With optB88-vdW on rev-vdW-DF2 geometries, we obtain for an ordered monolayer of the carboxylic acid C13H26O2 (R-COOH → RCOO* + ½ H2, R = dodecyl) on bare (110) surface of RuAl (Γ = 5.32 molecules nm⁻², 2/cell) (remark: not checked against measurements; r2SCAN+rVV10's magnetism here may be an artefact) a SAM formation energy per molecule vs the unfunctionalized surface and gas-phase precursor (negative if exothermic) of -2.82 eV. Calculations on gaseous SiH2(NMe2)2 (name: bis(dimethylamino)silane) with binary-encounter-Bethe (BEB) theory on G0W0 levels//ωB97X-D3(BJ) (remark: this method missed its lab check) yield a σ_max (total electron-impact ionization) of 21.2 Å². With rev-vdW-DF2//r²SCAN+rVV10, we obtain for the reaction Cl(g) → Cl(surface) on W(110), with half a layer of O in threefold hollows (2×1), after adsorbing 14.2 Cl per nm² (1.13 nm² cell) (remark: r2SCAN+rVV10 missed its lab check; a rebuilt layer, which a real surface needn't reach) a mean reaction energy between zero coverage and this coverage of -2.82 eV. With LAK with a full core hole on r²SCAN geometries, we obtain for an O atom (neighbours In at 2.10 Å (which has 6 O), In at 2.12 Å (5 O), In at 2.21 Å (6 O), Ga at 2.29 Å (5 O)) in amorphous In-Ga oxide (In:Ga = 2:1) (defect-free, quenched sample 5, 1 eV broadening, energy scale calibrated to ZnO's measured peak) (remark: not checked against measurements; a learned potential made the glass) an O K-edge absorption cross section at the 1st of 4 peaks of 1.15 Mb, an oxygen K-edge photoabsorption cross section at peak 2 of 4 of 0.63 Mb, a maximum cross-section of the 3rd of 4 peaks in the O K-edge absorption spectrum of 0.69 Mb and an O K-edge XAS intensity at the top of peak 4 of 4 (as a cross section) of 0.54 Mb. With r²SCAN ΔSCF on r²SCAN+rVV10 geometries, we obtain for a Cl atom (bonded to Zr of the surface; accepting 2 H bonds from O) of reacted SOCl2 (split into OS (on O and Zr), HCl (with H from the slab, on Zr) and Cl (on Zr)) on hydroxylated (-111) face of monoclinic-phase ZrO2 bearing 4.5 bridging OH groups per square nanometer (θ = 0.75 nm⁻²) (remark: not checked against measurements; other products may be lower) a Cl 2p3/2 core-level shift (CLS) from the line of Cl bound to S in gas-phase SOCl2 of -4.26 eV, a Cl 2p3/2 CLS in the initial-state approximation, relative to Cl bonded to S in isolated SOCl2 molecules of -3.07 eV and a final-state relaxation contribution to the Cl 2p3/2 chemical shift from chlorine bonded to sulfur in the free SOCl2 molecule of -1.19 eV. Calculations on inward nitrogen diffusion at Al3Ti(110) (Al-terminated) (N_ads → N_sub for the weakest-bound of 4 adatoms per cell (5.7 atoms nm⁻²), minimum-energy sites, subsurface site taken within the first 2.15 Å, coadsorbates staying on the surface) with BEEF-vdW on rescaled rev-vdW-DF2 geometries (remark: not checked against measurements) yield an overall activation barrier Ea (not ZPE-corrected) of 0.42 eV. Calculations on Ge_Mo in hexagonal MoC (molybdenum monocarbide) in No. 187 with DFT (r2SCAN) (remark: not checked against measurements) yield a defect formation energy of dissolved Ge, chemical potentials fixed by bulk Ge and bulk Mo of 5.27 eV. With hybrid DFT (HSE06), we obtain for S_C with additional H in the near-interface region of SiO2/4H-SiC(11-20) (d = 2.2 Å into 4H-SiC from interface 1) (remark: one site in one model; includes a wider rearrangement of the stack; not checked against measurements) a H binding energy EB w.r.t. the free atom in the p-type limit (EF at the VBM of 4H-SiC, positive means bound) of 2.94 eV. With ωB97M-V/SMD//B3LYP-D4, we obtain for OH⁻ attack in water that cleaves the Ge–O bond of Ge(OH)3-OSiH3 (a molecular model of SiGe oxide) (4 additional explicit water molecules, 1 M etchant, associative mechanism) (remark: this method missed its lab check; in ωB97M-V/SMD it lies below a neighboring minimum, so is no barrier from that side) a G_rel of the 2nd TS (H transfer, 25 °C, reference: reactants at infinite separation) of 6.2 kJ/mol. Calculations on randomly distributed substitutional Cl on Si sites in orthorhombic ZrSi2 (zirconium disilicide) in No. 63 (concentration 9% on the silicon sublattice, 5.9 per 100 sites overall) with DFT (PBEsol) yield a typical Cl–Cl NN distance of 3.96 Å, a typical nearest-neighbor distance from Cl to Zr of 2.64 Å, a typical nearest-neighbor distance from Cl to Si of 2.79 Å, a typical Zr–Zr NN distance of 3.58 Å, a typical nearest-neighbor distance from Zr to Si of 2.69 Å and a typical Si–Si NN distance of 2.43 Å. Calculations on interstitial H in amorphous In-Y oxide (In:Y = 5:1) (mean over sites) with HSE06 + transition-state theory with r²SCAN prefactors (remark: a learned potential made the glass; not checked against measurements; leaves out hops that are too fast for the theory, which lowers the mean) yield a common logarithm of the proton jump frequency in s⁻¹ from one O to another over the lowest barrier, charge state +1, at 400 °C of 8.1. With PBE0-D3(BJ)/SMD//B3LYP-D4 with 12 explicit outer waters, we obtain for the aqueous equilibrium [Cd(SO4)(H2O)5] + SO4²⁻ ⇌ [Cd(SO4)2(H2O)4]²⁻ + H2O (ligand, in any protonation state: sulfate) (remark: the same calculation in ωB97M-V/SMD missed its lab check; the method's mean absolute error on like measurements is 3.3 log units) a log K for binding at 25 °C of -0.3. With hybrid DFT (HSE06), we obtain for interstitial H in amorphous In-La-O with an In/La atomic ratio of 5/1 (mean of 5 sites with 2 In coordinating the site, EF at the conduction band bottom, against ½H2) (remark: a learned potential made the glass; not checked against measurements) a formation energy E_f of the -1 charge state (-1 state restricted to the hydride) of 1.22 eV. Calculations on Nb(N(CH3)2)5 + H → Nb(CH3NCH2)(N(CH3)2)4 + H2 in the gas phase with transition-state theory with Eckart tunneling on ωB97M-V//ωB97X-D3(BJ) (remark: not checked against measurements) yield a common logarithm of the limiting high-pressure reaction probability per collision at 100 °C of -3.5, a common logarithm of the limiting high-pressure reaction probability per collision at 200 °C of -3.2, a common logarithm of the limiting high-pressure reaction probability per collision at 300 °C of -3.0 and a common logarithm of the limiting high-pressure reaction probability per collision at 400 °C of -2.8. With ωB97X-D3(BJ), we obtain for the entrance-channel complex of the protolysis RuCl4(g) + (CH3)3CNH2(g) → Ru((CH3)3CNH)Cl3(g) + HCl(g) (spin multiplicity 1) (remark: spin-contaminated) a d(H–Cl) for the bond formed by the reaction of 2.65 Å and a bond order (Mayer) of the H–Cl bond formed on going from reactants to products of 0.00. With CCSD(T)//ωB97X-D3(BJ), we obtain for gaseous WMe5 (name: pentamethyltungsten) (remark: not checked against measurements) an IE_v of 6.72 eV, an AIE of 6.62 eV, a vertical electron affinity of 0.17 eV, an electron affinity E(optimized neutral) − E(optimized anion) of 0.97 eV and a first VDE of the corresponding monoanion of 1.70 eV. Calculations on the band of the skeletal bend at C bonded to three C and Pt (mixed with the skeletal bend at CH bonded to two C and Pt; the higher in wavenumber of 2 such; one mode per cell) at the reacting site after the step Pt(MeCp)Me3 → Pt(MeCp)Me2* + Me* on Ru(0001) with hcp-site O at one-quarter-monolayer coverage in a (2×2) arrangement (cell area 1.0 nm²) with r²SCAN+rVV10 (remark: not checked against measurements; the product may have lower forms) yield an integrated IR absorption intensity per cell, polarised along the surface normal of 0.7 km/mol. With PBEsol on r²SCAN geometries, we obtain for migration of the Na interstitial in hexagonal TaB2 (tantalum diboride) in No. 191 (remark: not checked against measurements) a migration barrier within the (001) plane of 1.29 eV, a 3D migration barrier of 1.98 eV, a dissolution energy of Na at the rate-limiting saddle point (reference: bulk sodium) of 13.14 eV, a ΔE (true interstitial − most stable form, on a host atom's site) of 1.09 eV and an activation energy for migration as a true interstitial, with no stop on a host atom's site of 0.19 eV. Calculations on NbF5 adsorbed on Si-terminated NbSi2(10-12) precovered with 6.5 CH3 per nm² (1.53 nm² cell) with optB88-vdW//rev-vdW-DF2 (remark: the same calculation in rev-vdW-DF2 missed its lab check on clean surfaces; the surface itself rearranges; an adsorbed state may be short-lived; a ligand has nearly left the adsorbed molecule; may include a further rebuilding of the surface; it binds differently on the clean surface) yield a ΔE_ads relative to the clean surface (positive = weaker adsorption) of 0.17 eV. With r²SCAN + harmonic transition-state theory, we obtain for migration of the P interstitial in orthorhombic IrSi (iridium monosilicide) in No. 62 (P on the Si site with that atom kicked out in the ground state, along the fastest diffusion direction, [010], at 1 bar P2, assuming a dilute solution and no compound formation) (remark: not checked against measurements; the lowest interstitial has a host atom off its site, which may take a high barrier to reach; in the undisturbed crystal it would dissolve less, bind to vacancies more strongly and perhaps move faster; one saddle of the network is mostly a move of host atoms, with an assumed prefactor; one hop wasn't confirmed by a DFT saddle, so a barrier may be higher) a log₁₀ of the permeability Φ (atoms m⁻¹ s⁻¹) at 100 °C of -14.7, a log₁₀ of the permeability Φ (atoms m⁻¹ s⁻¹) at 400 °C of -0.4 and a log₁₀ of the permeability Φ (atoms m⁻¹ s⁻¹) at 800 °C of 6.2. Calculations on Cd migration by the vacancy mechanism in Ta2AlC in P63/mmc (on Al's site, paired with a vacancy of Al) with DFT (r2SCAN) yield a magnetic moment of the cadmium atom in the minimum-energy configuration of 0 μB, a defect-induced volume change upon relaxation, lowest-energy state of 4.1 Å^3, a shortest Cd-Ta distance in the lowest-energy state of 2.88 Å and a shortest Cd-Al distance in the lowest-energy state of 3.07 Å. With DFT (r2SCAN), we obtain for V_O + Cl near the interface of o-Hf0.5Zr0.5O2(100) on amorphous Al2O3 (0.7 Å from interface 1 on the amorphous Al2O3 side) (remark: one site in one model; shallow levels aren't counted) a stable charge across the gap of orthorhombic Hf0.5Zr0.5O2 of 1 e. With DFT (r2SCAN), we obtain for an O atom (neighbours Ga at 1.83 Å (which has 3 O), Ga at 1.98 Å (5 O), Ga at 2.07 Å (5 O); 2.87 Å from the defect) at an O vacancy (charge 0; the missing O was bonded to 2 Ga and 1 Zn; nearest metals Ga at 1.5 Å, Ga at 1.6 Å, Zn at 1.6 Å, Zn at 3.7 Å and Ga at 3.8 Å) in amorphous gallium zinc oxide with an atomic Ga:Zn ratio of 2:1 (remark: not checked against measurements; a learned potential made the glass; with the core hole its sign may differ) an O 1s binding energy shift in the initial-state approximation, relative to the O mean in the pristine film of -0.51 eV and an initial-state contribution to the O 1s binding energy shift, referenced to the same atom with no defect present of -0.16 eV. With DFT (r2SCAN), we obtain for polar orthorhombic (Pca21) HfO2 with Sn on 6.25% of the cation sites (clamped to the polar phase's (001) plane at -2% biaxial strain, in its own lowest orientation, one quasi-random Hf30Sn2O64 cell) (remark: not checked against measurements) a relative energy with respect to the ferroelectric Pca2_1 film of -20.1 meV per formula unit.